Simulation summary

- hexagonal GaN, V_N-Ca_Ga pair, charge +1, spin 1/2, about Cs symmetry, nucleus: Ga with 4 N at 1.93 to 2.03 Å, 6.27 Å from the atom with the most spin: DFT-HSE06 (remark: rough, as it's sensitive to the k-mesh; the isotropic part lacks core polarization) ⁶⁹Ga principal hyperfine coupling constant (smallest in magnitude) 11.5 MHz, middle principal value of A(⁶⁹Ga) by magnitude 11.7 MHz, gallium-69 hyperfine parameter along the principal axis of strongest coupling 14.5 MHz
- monoclinic Ga2O3, Re_Ga, charge +3, spin 1/2, on the Ga site with 6 O at a mean 2.00 Å, about Cs symmetry, nucleus: Ga with 4 O at 1.81 to 1.92 Å, 3.42 Å from the atom with the most spin, mean of 2 alike: DFT-HSE06 (remark: the isotropic part lacks core polarization) ⁶⁹Ga principal hyperfine coupling constant (smallest in magnitude) 46.5 MHz, middle principal value of A(⁶⁹Ga) by magnitude 46.9 MHz, gallium-69 hyperfine parameter along the principal axis of strongest coupling 59.3 MHz